Task: estimate the DFT (r2SCAN) result for heavily doped InGaZnO₄ (R3m) in which 1.4×10²¹ germanium atoms per cm³ replace 11.1% of the indium atoms (crystal with Ga and Zn in separate layers, periodic array of neutral dopants, at the undoped r2SCAN lattice, no spin-orbit coupling) (remark: not checked against measurements).
Answer: Fermi level position above the CBM 1.343 eV